Calculated properties

## galena (PbS) in #225, +1.5% uniaxial strain along [110]
HSEsol results
theoretical band gap Eg: 0.60 eV
measured: unstrained PbS (Fm-3m): band gap 0.41 eV (bulk)